DFT results

Formula	Symmetry	System	Theory	Remark	Result	experimental value
NbS2Cl2	C2/m, No. 12	under uniaxial strain of -2.4% in the [100] direction	GLLB-SC	-	hole effective mass (harmonic mean over directions) 2.330 m0	-
goethite (HFeO2)	-	-	GGA-PBE	-	hole effective mass (harmonic mean over directions) 1.427 m0; maximum local spin moment 3.398 μB	ordered moment 4 μB (α (goethite), for Fe)
AlGaCu2O4	P-3m1, No. 164	-	GGA-PBEsol	doubtful	hole effective mass (harmonic mean over directions) 3.923 m0	-
Hf2SrBaO6	Imm2, No. 44	at 20 GPa	DFT-LDA	doubtful	hole effective mass (harmonic mean over directions) 0.783 m0	-
MgSnPbS3	I4mm, No. 107	-	GGA-PBE	-	hole effective mass (harmonic mean over directions) 0.188 m0	-
ZnSnSi2O7	C2	-	DFT-LDA	-	hole effective mass (harmonic mean over directions) 2.101 m0	-
ScBN2	P3m1, No. 156	in the AlBN2 lattice	DFT-LDA	doubtful	hole effective mass (harmonic mean over directions) 1.137 m0	-
CsKCl2	Cmcm	-	GGA-PBE	doubtful	hole effective mass (harmonic mean over directions) 2.801 m0	-
Sn3SrBa2O9	P-3m1, No. 164	-	DFT-LDA	-	hole effective mass (harmonic mean over directions) 0.989 m0	-
TiSiC2	R3m, No. 160	-	DFT-LDA	-	hole effective mass (harmonic mean over directions) 1.360 m0	-
NiMgO2	R-3m, No. 166	-	GGA-PBEsol	doubtful	hole effective mass (harmonic mean over directions) 4.015 m0	-
Sn3PbO4	Cm, No. 8	at 1 GPa	DFT-LDA	-	hole effective mass (harmonic mean over directions) 0.909 m0	-